We ran HSEsol on trigonal Ga₂Al₄Sb₃As₃ (space group #156) and found that its calculated min. direct gap is 0.886 eV.